NiAlAs [F-43m] (on the lattice of NiAlP) was studied in LDA (VWN), where its net magnetic moment equals 0.00 μB/atom.
FeGa [P6/mmm, No. 191] was studied in TM, where its net magnetic moment equals 0.92 μB/atom.
Within MS2, Mn3CdN [Pm-3m, No. 221] (at the lattice parameters of Mn3ZnN) is found to have a net magnetic moment of 1.95 μB/atom.
Within DFT-HSE06, NiGa2S4 [C2/m, No. 12] (-4.5% [010] uniaxial strain) is found to have a net magnetic moment of 0.00 μB/atom.
Ag2MnGeS4 [I-4, No. 82] was studied in r2SCAN+rVV10, where its net magnetic moment equals 0.00 μB/atom.
TiPdAs [P-62m] was studied in DFT-HSE06, where its net magnetic moment equals 0.33 μB/atom.
Within TM, ScFeO3 [Amm2, No. 38] (remark: not the ground state) is found to have a net magnetic moment of 0.94 μB/atom.
Within r2SCAN+rVV10, PdNi8 [I4/mmm] is found to have a net magnetic moment of 0.71 μB/atom.
Within MS0, C15 TaCo2 is found to have a net magnetic moment of 0.89 μB/atom.
Within HISS, NbCoNiSi2 [F222, No. 22] is found to have a net magnetic moment of 0.41 μB/atom.
Within DFT-r2SCAN, Co2NiAl [P4/mmm, No. 123] (under 6 GPa) is found to have a net magnetic moment of 0.78 μB/atom.
Within SCAN+rVV10, anti-ThCr2Si2-type Gd2BiO2 ((001)-plane biaxial strain: -1%) is found to have a net magnetic moment of 2.80 μB/atom.